Computed values

compound; symmetry; system; method; remark; result
amorphous phase of InGaZnO4 (270 K/ps quench); -; "Zn atom (with a share of the trapped electrons; neighbours O at 2.02, 2.04 and 2.19 Å; nearest metal Ga at 2.64 Å; 1.73 Å from the defect) at an O vacancy (charge 0; the missing O was bonded to 1 In, 2 Ga and 1 Zn; nearest metals Ga at 1.5 Å, Zn at 1.7 Å, Ga at 2.4 Å, In at 2.5 Å and In at 3.5 Å)"; r2SCAN ΔSCF; "not checked against measurements; a learned potential made the glass"; Zn 2p BE shift vs. mean Zn BE of the defect-free film 0.05 eV
0°-aligned H-MoTe2 bilayer undergoing interlayer slip from AbA BcB to AbA CaC; -; under a normal load of 1 GPa, stacking sequence read from the bottom, uppercase = anion; DFT-LDA; not checked against measurements; "FK-model line energy of a shear stacking boundary 1.250 eV/nm; Frenkel-Kontorova tensile soliton energy 1.988 eV/nm; tensile soliton width (Frenkel-Kontorova model) 4.07 nm"
gas-phase dissociation RhMeF⁻ → RhMe + F⁻; -; -; ωB97M-V//ωB97X-D3(BJ); "not checked against measurements; a ground state's spin is unsure"; dissociation energy at 0 K 2.57 eV
reaction Ru(hfac)(CO)2* → Ru(hfac)(CO)* + CO* on Ru(0001); -; hfac: hexafluoroacetylacetonate; optB88-vdW//rev-vdW-DF2; this method puts whole depositions too far uphill; ΔE of reaction with adsorbates at infinite separation 0.07 eV
OH-covered Cu2O(100) (5.6 bridging OH per nm²), a model for native Cu oxide; -; "reaction HfCl4 → HfCl3* + Cl* at a full inhibitor layer of 3-hexyne (bound by hexyne + H* → C6H11*; 2.8 per nm²), less one molecule per cell,, 1.43 nm² supercell, gas pressure 10 Pa"; transition-state theory on optB88-vdW//r2SCAN+rVV10; "not checked against measurements; from a constrained structure, not a true saddle; the product can fall back, so it assumes a further step that takes 1 s; with estimated vibrations"; "log10(net TOF / s⁻¹) at 150 °C, without competing reactions 3.9; log10(net TOF / s⁻¹) at 250 °C, without competing reactions 2.3; log10(net TOF / s⁻¹) at 350 °C, without competing reactions 0.0"
a-Al2O3 slab with 7.2 surface OH per nm²; -; "reaction C8H17S* + H* → OctSH at a full inhibitor layer of 1-octanethiol (bound by OctSH + OH* → C8H17S* + H2O; 4.5 per nm²), A = 1.11 nm² per cell"; transition-state theory on rev-vdW-DF2//r2SCAN+rVV10; "r2SCAN+rVV10 missed its lab check on layers' densities and losses; one patch of a glass that a learned potential made; the saddle may be that of another motion; the slab has a lower form"; "Arrhenius activation energy for the forward reaction (250 °C) 1.15 eV; 250 °C rate constant in the forward direction, as log10(k/s⁻¹) 2.6; log10 of the reverse rate constant in s⁻¹ at 250 °C 8.5"
a-SiO2 with 4.1 surface OH sites per nm²; -; band of the C-H stretch of CH bonded to two C and Hf (5 modes per cell) at the reacting site before the step O-H* + O-Hf(C5H5)(NMe2)2* → (O)2Hf(C5H5)(NMe2)* + HNMe2 (earlier: HfCp(NMe2)3 binds at O-H and loses NMe2 as HNMe2), in-plane cell area of 1.5 nm²; r2SCAN+rVV10; "not checked against measurements; one small patch, and a learned potential made the glass"; infrared intensity per cell for polarization perpendicular to the surface 1.7 km/mol
OH-terminated m-HfO2(-111) (terminal OH: 2.3 nm⁻², bridging OH: 2.3 nm⁻²); -; "Cl atom (bonded to Si; accepting an H bond from O) of intact adsorbed SiCl4, surface coverage 0.76 nm⁻²"; r2SCAN on r2SCAN+rVV10 geometries; at best metastable, as a reacted form is lower; "ground-state Bader charge of Cl -0.74 e; Bader charge on Cl in the core-hole state, including the charge of the hole 0.01 e; increase in the adsorbate's Bader electron population with the core hole (an overestimate of the charge transfer) 0.14"
Si(001)-(2×1) with H on the surrounding sites and one subsurface Ga atom right under the reaction site; -; reaction Cl* + H* → HCl(g) (recombinative desorption) at neighbouring atoms of two dimers in one row (Si-Cl and Si-H), A = 2.36 nm² per surface cell; r2SCAN+rVV10; -; difference in zero-point energy between the separated products and the reactant state (products minus reactant) -0.06 eV
Ga2O3 in the amorphous phase; -; O atom (bonded to 3 Ga at 1.80 to 1.92 Å) (the lower in coupling of 2 such), quenched, defect-free, sample ID 2; DFT (r2SCAN); "such values missed their lab check; a learned potential made the glass"; "¹⁷O QCC (C_Q) 4.31 MHz; asymmetry parameter of the nuclear quadrupole interaction 0.14"
reaction Mo(N(CH3)2)4* → Mo(N(CH3)2)3* + N(CH3)2* on Si-terminated tetragonal MoSi2(112) precovered with 3.6 N(CH3)2 per nm²; -; in-plane cell area 1.65 nm²; harmonic transition-state theory on optB88-vdW//rev-vdW-DF2; "the same calculation in rev-vdW-DF2 missed its lab check on clean surfaces' barriers; DFT didn't follow the whole path; may be too fast, as any rise to the separated fragments isn't counted"; "log10 of the forward rate coefficient in s⁻¹ at 200 °C -20.2; log10 of the forward rate coefficient in s⁻¹ at 300 °C -15.7; log10 of the forward rate coefficient in s⁻¹ at 400 °C -12.6; log10 of the unblocked reaction probability per gas-surface encounter at 300 °C (no blocking by the layer) -26.2"
β-Si3N4(0001) with 6.0 OH/nm² and 6.0 NH/nm²; -; reaction Mo(MeCp)(CO)2(NO) → Mo(MeCp)(CO)(NO)* + CO (Mo(MeCp)(CO)2(NO) = dicarbonyl(methylcyclopentadienyl)(nitrosyl)molybdenum), A = 1.50 nm² per cell; rev-vdW-DF2//r2SCAN+rVV10; "r2SCAN+rVV10 missed its lab check on barriers; a lower path may exist; the slab has a lower form"; "energy barrier with respect to the adsorbed state 1.60 eV; transition-state level, with the zero of energy at the separated reactants 0.96 eV"
the gas-phase dissociation TiCp(NH2) → TiCp + NH2; -; -; CCSD(T)//ωB97X-D3(BJ); "not checked against measurements; a ground state's spin is unsure"; D_0 4.34 eV
gas-phase ion-pair formation e⁻ + Hdmap → CH3CH(CH2)OH⁺ (rearranged) + NMe2⁻ + e⁻; -; parent molecule: 1-dimethylamino-2-propanol; PBE0-D3(BJ)//ωB97X-D3(BJ); not checked against measurements; thermodynamic threshold energy at 0 K 8.63 eV
freestanding ZrO2 membrane with (001) faces and 6 cation layers, derived from the polar oIII polymorph (Pca2_1); -; polarization axis c, 1×2 in-plane supercell with 2 OH⁻ bound to the positively poled face and 2 H⁺ to the negatively poled face, 1 Ge replacing Zr per 53 Å² in the latter's outermost cation layer; one-shot HSE06 on r2SCAN+rVV10 orbitals and geometries; the same calculation in r2SCAN+rVV10 missed its lab check; segregation energy from the film's middle (negative if favorable) -1.536 eV per Ge
a regular Si-Si bond with added Cl near the interface of SiO2 on Si(001) (model 2); -; 1.9 Å into the Si from interface 1; hybrid DFT (HSE06); one site in one model; "net spin polarization N↑ − N↓ in charge state 0 1 μB; distance from the Cl atom to its nearest bonded neighbor, Si, in the 0 charge state 2.1 Å; net atomic charge on the Cl atom from IAO population analysis, charge state 0 -0.28 e; Hirshfeld spin moment of the Si atom carrying the most spin, charge state 0 0.54 μB"
atomic O on CH2CHCH2-precovered Mo(110) (1.8 CH2CHCH2/nm²); -; in-plane cell area 1.12 nm²; RPBE//rev-vdW-DF2; the same calculation in rev-vdW-DF2 missed its lab check on clean surfaces; "formation energy ΔEf with respect to gaseous H2O and H2 -1.54 eV; weakening of adsorption relative to the clean surface (positive if weaker) -0.13 eV"
cubic AsB; -; H–H defect pair (H_i–H_i), defect charge 0, point group C3v; PBEsol at r2SCAN's lattice; the cell may be too small; "d(H–As) at the defect (64-atom host supercell, 1 k-point) 1.533 Å; minimum H-B bond distance at the defect in the 64-site cell with one k-point 1.206 Å"
Al(NMe2)3 adsorbed on Si(100)-(2×1), with one H on each dimer atom; -; coverage 0.85 per nm², intact; r2SCAN+rVV10; at best metastable, as a reacted form is lower in r2SCAN+rVV10; "net Bader charge of the adsorbate 0.02 e; VL shift upon adsorption -0.14 eV"
H-passivated InP(001) with a 2×2 reconstruction; -; reaction InCH3(g) + H* → InH(CH3)* (insertion in a surface bond) at a surface P atom, one hydrogen atom per dimer, 1.39 nm² surface cell; RPBE//r2SCAN+rVV10; not checked against measurements; "ΔE_ads before reaction (negative if bound) -0.01 eV; reaction energy from separated reactants to product -0.38 eV"
3C-CSi; #216; manganese incorporated on the carbon sublattice, charge +2, 3 unpaired electrons, Mn relaxed off the site, like an interstitial beside a vacancy; DFT (r2SCAN); -; "interatomic distance from Mn to each of its 3 nearest C among the neighbours of Mn and of its original site 2.08 Å; Mn–C stretching force constant for the 3 nearest C atoms among the neighbors of Mn and of its initial site 6.5 eV/Å²; interatomic distance from Mn to each of its 3 nearest Si among the neighbours of Mn and of its original site 2.20 Å; Mn–Si stretching force constant for the 3 nearest Si atoms among the neighbors of Mn and of its initial site 12.3 eV/Å²; d(Mn–Si) for the 4th closest Si atom among the neighbours of Mn and of its initial site 3.39 Å; Mn–Si stretching force constant for the 4th nearest Si among the neighbors of Mn and of its initial site -1.2 eV/Å²"
Pd on S's site in free-standing monolayer 1T-SnS2; -; -; r2SCAN+rVV10 + spin-orbit coupling; "the same atoms are lower as another defect; such values missed their lab check"; "transition level ε(2+/1+) measured from the VBM -0.08 eV; transition level ε(2+/1+) measured down from the CBM 2.04 eV; position of the +2/+1 defect transition level relative to E_vac -7.19 eV"
W impurity at the coincidence-matched Ru(0001)/Ta(110) (bcc) heterointerface; -; A = 0.76 nm² per solute, coincidence lattice of 6:5 surface meshes, azimuthal rotation 19.5°, Ta strained by 0.2% and -1.8%; RPBE; "not checked against measurements; an idealized interface, with no sites tried inside the Ta"; segregation energy at the most stable site, relative to a substitutional site in bulk Ru (negative = favorable segregation) -0.10 eV
cubic AsGa; -; Ga-site C (CGa), charge 0, 1 unpaired e⁻, defect conc. 1E20/cm³; HSE06 (partly with r2SCAN force constants) + T-matrix and Boltzmann transport; "the same calculation in r2SCAN missed its lab check; leaves out scattering by the defect's spin or reorientation; the change in the bonds probably reaches beyond the atoms calculated; from a small supercell, whose images affect the defect strongly"; "average phonon-defect scattering rate at 0.5 THz due to force-constant changes only 0.041 ns⁻¹; average phonon-defect scattering rate at 1 THz due to force-constant changes only 0.81 ns⁻¹; average phonon-defect scattering rate at 1.5 THz due to force-constant changes only 6.6 ns⁻¹; average phonon-defect scattering rate at 2 THz due to force-constant changes only 30 ns⁻¹; average phonon-defect scattering rate at 3 THz due to force-constant changes only 40 ns⁻¹; average phonon-defect scattering rate at 4 THz due to force-constant changes only 19 ns⁻¹"
In2O3 in the amorphous phase; -; "O atom (bonded to 4 In; 3.18 Å from the defect) at an O vacancy holding two H (charge 0; as two H on metals; the missing O was bonded to 4 In; nearest metals In at 2.1 Å, In at 2.4 Å, In at 2.7 Å, In at 2.8 Å and In at 3.5 Å)"; HSE06 on r2SCAN geometries; "such values missed their lab check; a learned potential made the glass; includes a lasting rearrangement of the glass"; ¹⁷O QCC (C_Q) -3.31 MHz
oxygen-vacancy–hydrogen complex near the interface of an amorphous Al2O3 film on amorphous InGaZnO4; -; distance from interface 2 into the amorphous Al2O3: 5.1 Å; HISS; "one site in one model; shallow levels aren't counted; the passivant doesn't stay bonded at the defect; includes a wider rearrangement of the stack; its depth differs with its charge"; Fermi-level-independent charge state in the band gap of amorphous InGaZnO4 3 e
an O vacancy in amorphous In-Zn oxide (In:Zn = 1:1); -; 162-atom sample no. 5, Fermi level at the conduction band minimum, against ½O2; DD-PBE0; "a learned potential made the glass; not checked against measurements; corrected for the glass's own relaxation"; E_f at the most stable site (q = +2) 2.20 eV
non-crystalline In–Ga–Zn oxide with [In]:[Ga]:[Zn] = 2:1:3; -; "Zn atom (bonded to 4 O; 3.66 Å from the defect) at an O vacancy holding one H (charge -1; as H on metal; the missing O was bonded to 1 In and 2 Zn; nearest metals Zn at 1.9 Å, Zn at 2.2 Å, In at 2.4 Å, In at 2.8 Å and Zn at 3.1 Å)"; LAK on r2SCAN geometries; "such values missed their lab check; a learned potential made the glass; it may ionize in a larger cell; metals trap two of the electrons, and in HSE06 such forms are almost never as stable as charge +1"; C_Q (e²qQ/h) of ⁶⁷Zn 28.8 MHz
gas-phase reaction RhCl(CO)2 + HCOOH → Rh(HCOO)(CO)2 + HCl; -; -; ωB97M-V//ωB97X-D3(BJ); -; "Eckart-barrier tunneling enhancement factor at the highest saddle point at 100 °C 1; Eckart-barrier tunneling enhancement factor at the highest saddle point at 200 °C 1; Eckart-barrier tunneling enhancement factor at the highest saddle point at 300 °C 1; Eckart-barrier tunneling enhancement factor at the highest saddle point at 400 °C 1"
water-solvated C2H3N3; -; "singlet, protonated at ring N; ligand, in any protonation state: 1,2,3-triazole"; ωB97M-V/SMD//B3LYP-D4 with 12 explicit outer waters; -; mean sum of IAO partial charges on the outer water molecules -0.08 e
F/RuAl(110) with 1.0 F atoms nm⁻² adsorbed on the originally clean surface; -; surface area of 1.00 nm² per cell; r2SCAN+rVV10; "from a provisional projection; r2SCAN+rVV10's magnetism here may be an artefact"; "mean F-Ru ICOHP (added F bonded to 1 Al and 2 Ru) -0.66 eV; mean F-Ru bond order ICOBI (added F bonded to 1 Al and 2 Ru) 0.09; mean F-Al ICOHP (added F bonded to 1 Al and 2 Ru) -5.83 eV; mean F-Al bond order ICOBI (added F bonded to 1 Al and 2 Ru) 0.45"
amorphous HfO2/amorphous InGaZnO4 heterostructure; -; "O atom (bonded to 3 Hf at 1.97 to 2.26 Å; 5.7 Å into the amorphous HfO2 from the interface) in a stack"; HSE06 ΔSCF; "atoms' shifts narrowly missed their lab check; one small model of the interface; the band offset between the layers probably has the wrong sign"; O 1s binding energy shift relative to the average inside the amorphous InGaZnO4 -1.11 eV